We ran DFT (LDA) on InGaAs2 [Cm] (remark: doubtful: it includes the strain energy of another functional's geometry) and found that its energy relative to the Cm order with 61% unlike pairs is 10.71 meV/atom.